compound & symmetry & case & theory & result \\
\hline
Ni12Pt3Fe & No. 123 & lattice fixed to that of FeCo3Ni12 & v2-sregTM & net magnetic moment μ 0.73 Bohr magnetons per atom \\
C20H19NO4 & No. 2 & biaxially strained by -1.2% in the (010) plane & TASK & computed band-gap energy 2.33 eV \\
PdTiGe & No. 62 & biaxially strained by -1.5% in the (100) plane & DFT-r2SCAN & longest Ge–neighbour distance in the first coordination sphere 2.785 angstrom; ε⊥ (normal to the (100) plane) 1.542 % \\
Pt3Ti2S4Se6 & No. 156 & - & DFT (LDA) & density of states N(E) averaged over approximately EF ± 0.4 eV 0.351 states/eV per atom \\